Simulation summary

monoclinic SrVF4 (C2/c, no. 15) by r²SCAN+U → computed band gap 2.7 eV
triclinic C13H12O2 (P-1, no. 2) by r²SCAN+rVV10 → computed band gap 2.0 eV
orthorhombic Co2RhS4 (Imma, no. 74) by HSE06 → computed band gap 1.5 eV
Cs2PbCuF6 (Fm-3m) by HSE06 → computed band gap 3.1 eV